Computed values

1. NbW3S8 (C2/m): r²SCAN+D3(BJ) (remark: doubtful: the cell and its end members may not have kept one structure) ΔE_mix vs. P-3m1 NbS2 and P-3m1 WS2 -3.521 meV/atom
2. NbWS4 (P2/m): GFN1-xTB (tight binding) (remark: doubtful: the cell and its end members may not have kept one structure) ΔE_mix vs. P-3m1 NbS2 and P-3m1 WS2 -28.44 meV/atom